Within DFT-HSE06, O interstitial in amorphous In-Zn-O (In:Zn = 1:1) (at a site where it rests at charge 0 as a peroxide ion, with O bonded to Zn at 2.16 Å, In at 2.18 Å, In at 2.30 Å, and O bonded to Zn at 2.16 Å, In at 2.16 Å, In at 2.39 Å) (remark: a learned potential made the glass; not checked against measurements, and a related check on crystals missed; one site in one model) is found to have a transition level ε(2-/0) measured from the VBM of 1.38 eV. rupture of the silicon–oxygen bond of the low-k organosilicate model compound Si(CH3)(OH)2-OH by the combined action of HF and H3O⁺ in an aqueous medium (associative mechanism, 3 additional explicit waters, preformed etchant complex at 1 mol/L) was studied in PBE0-D3(BJ)/SMD//B3LYP-D4 (remark: this method missed its lab check), where its maximum Gibbs energy rise from the reactants or any minimum to a later transition state at 25 °C equals 66.8 kJ/mol and its log10 of the pseudo-first-order Eyring rate constant per bond in s⁻¹ at 25 °C and 1 mol/L preassociated etchant equals 1.1. Within RPBE on rescaled rev-vdW-DF2 geometries, Pt in place of one Ru atom 4.3 Å below the Al-terminated RuAl(100) surface (remark: the same calculation in rev-vdW-DF2 missed its lab check on pure metals) is found to have a ΔE_sub (Pt from Pt(s), Ru to Ru(s)) of -1.33 eV. dissociative ionization of gas-phase NClBr2 by electron impact to give NBr2⁺ + Cl + 2e⁻ was studied in B2GP-PLYP-D3(BJ)//ωB97X-D3(BJ) (remark: not checked against measurements), where its thermochemical threshold at 0 K equals 11.02 eV. the gas-phase reaction GeH2F2 → GeHF2 + H was studied in CCSD(T)//PBE0-D3(BJ), where its bond dissociation energy at 298 K (as an enthalpy) equals 358.9 kJ/mol. Within r2SCAN+rVV10, calcium-doped Hf0.5Zr0.5O2 in the polar Pca2_1 phase, Ca on 6.25% of cation sites with compensating V_O on 3.12% of O sites ((111) layer biaxially strained by +2%, one Hf15Zr15Ca2O62 quasirandom cell, no configurational averaging) is found to have an effective coordination number (ECN) of Ca of 5.9, a mean interatomic distance from Ca to its bonded neighbors of 2.327 angstrom, an effective coordination number (ECN) of Hf of 6.5, a mean interatomic distance from Hf to its bonded neighbors of 2.133 angstrom, an effective coordination number (ECN) of Zr of 6.4 and a mean interatomic distance from Zr to its bonded neighbors of 2.146 angstrom. Within PBEsol ΔSCF on HSE06 geometries, a Si atom (bonded to 3 N at 1.65 to 1.72 Å and 1 Si at 2.26 Å; 2.1 Å from the defect's centre; 5.0 Å into the amorphous Si3N4 from the interface at the N face (000-1) of GaN) at an N vacancy (charge +1; 5.1 Å into the amorphous Si3N4 from the interface at the Ga face (0001) of GaN) in a stack of Si3N4 on the polar faces of GaN (remark: atoms' shifts narrowly missed their lab check; one small model of the interface; includes a wider rearrangement of the stack; atoms move off their sites; the frozen core made Si's shifts 12% too large in test molecules) is found to have a defect-induced shift in the Si 2p binding energy of the same atom of -0.49 eV, an initial-state contribution to the Si 2p core-level shift relative to the same atom without the defect of -0.43 eV and a contribution of final-state screening to the silicon 2p XPS shift compared with the same atom without the defect of -0.06 eV. The etch step (*Ge)3GeH + HF(g) + H2O(g) → (*Ge)3GeF + H2(g) + H2O(g) (HF replacing H, with H2O as the proton's relay) on Ge(111), with one H on each top Ge atom (1.25 nm² cell) was studied in r2SCAN+rVV10 (remark: this method missed its lab check on barriers), where its activation energy Ea with respect to the adsorbed reactant state equals 1.36 eV, its ETS (relative to separated reactants) equals 0.65 eV and its reverse barrier from the adsorbed products equals 1.40 eV. Within ωB97M-V//ωB97X-D3(BJ), gaseous WCl4(OiPr) (name: tetrachloro(isopropoxo)tungsten) (remark: not checked against measurements) is found to have an adiabatic IE of 8.08 eV. A surface W atom (bonded to H and 10 W, and to Si of the adsorbate; 0.1 Å above the adsorbate-free surface's top heavy atom) beside reacted SiH(NMe2)3 (split into C6H18N3Si (on W) and H (on W)) on pristine tungsten (110) substrate (coverage = 0.88/nm2) was studied in r2SCAN ΔSCF on r2SCAN+rVV10 geometries (remark: its lab check passed, but had no case like this; other products may be lower), where its W 4f7/2 binding energy (referenced to the Fermi level, calibrated to one measured line) equals 31.08 eV, its XPS chemical shift of W 4f7/2 from the substrate component equals -0.31 eV, its initial-state term of ΔEB(W 4f7/2) relative to the substrate line equals -0.29 eV and its final-state component of the W 4f7/2 CLS (referenced to the substrate line) equals -0.02 eV. Within PBEsol ΔSCF on r2SCAN+rVV10 geometries, an N atom (bonded to 2 C and Hf, and to Si of the surface; one of 3 alike) of intact adsorbed HfCp(NMe2)3 on clean CoSi2(111) surface with Si–Co–Si trilayer termination (coverage = 0.91/nm2) (remark: its lab check passed, but had no case like this) is found to have a N 1s binding energy (referenced to the Fermi level, calibrated to one measured line) of 399.27 eV. Within r2SCAN-D4//ωB97X-D3(BJ), gaseous BMe2I (name: iododimethylborane) (remark: not checked against measurements; the ion is at best metastable) is found to have an adiabatic electron affinity (EA_a) of 0.20 eV and a vertical electron detachment energy of the anion of 1.04 eV. an adlayer of Me-amd on Co/Si-terminated CoSi(100) (1.17 nm² cell, Me-amd: N,N'-dimethylacetamidinate) was studied in rev-vdW-DF2 (remark: not checked against measurements; a forced packing, past saturation), where its average formation energy per adsorbate at a coverage of 4.3 nm⁻², relative to gas-phase CH4, NH3 and H2 equals 3.47 eV. nickel-doped o-HfO2 (Pbcn), dopant content 3.12% of cation sites, compensating oxygen-vacancy content 1.56% of oxygen sites (relaxed lattice parameters and positions (zero stress), one Hf31NiO63 SQS, no configurational averaging) was studied in DFT (LDA) (remark: not checked against measurements), where its relative energy (polar Pca2_1 phase = 0) equals 129.6 meV per formula unit. AlCl4 on the mixed aluminum/scandium-terminated Al3Sc (111) surface was studied in r2SCAN+rVV10//rev-vdW-DF2 (remark: the same calculation in rev-vdW-DF2 missed its lab check; some starts fell apart, so it may be short-lived), where its reaction energy of formation from solid aluminum, gaseous HCl and gaseous H2 equals -6.12 eV. Within ωB97X-D3(BJ), gaseous SiCl(NMe2)2⁺ (singlet, cation of: chlorobis(dimethylamido)silicon) is found to have a Si partial atomic charge (Hirshfeld) of 0.62 e, a Cl partial atomic charge (Hirshfeld) of 0.04 e and a q_Hirshfeld per NMe2 ligand of 0.17 e.